Simulation summary

HSE06 hybrid DFT predicts that In_Si–O_i in Si (charge 0, spin 1/2, about Cs symmetry, nucleus: Si with 1 O at 1.62 Å, 2 Si at 2.30 Å and 1 In at 2.65 Å, with the most spin) (remark: the isotropic part lacks core polarization) has a ²⁹Si A-tensor principal component of least magnitude of -76.6 MHz, a middle principal silicon-29 HFC value by magnitude of -78.1 MHz and a ²⁹Si principal hyperfine coupling constant of largest magnitude of -190 MHz.
HSE06 hybrid DFT predicts that Cr_Si in β-Si3N4 (charge -2, spin 2, about Cs symmetry, nucleus: Si with 4 N at 1.66 to 1.75 Å, 3.01 Å from the atom with the most spin, mean of 2 alike) (remark: the isotropic part lacks core polarization) has a ²⁹Si A-tensor principal component of least magnitude of -6.30 MHz, a middle principal silicon-29 HFC value by magnitude of -6.59 MHz and a ²⁹Si principal hyperfine coupling constant of largest magnitude of -8.26 MHz.
HSE06 hybrid DFT predicts that B on C's site next to N on C's site in 4H-SiC (space group P63mc) (4H polytype, charge +1, spin 1/2, on the hexagonal site of C and the quasi-cubic site of C, about C1 symmetry, nucleus: Si with 3 C at 1.87 to 1.90 Å and 1 B at 2.00 Å, 2.0 Å from the atom with the most spin) (remark: the isotropic part lacks core polarization) has a ²⁹Si A-tensor principal component of least magnitude of -2.26 MHz, a middle principal silicon-29 HFC value by magnitude of -3.88 MHz and a ²⁹Si principal hyperfine coupling constant of largest magnitude of -67.8 MHz.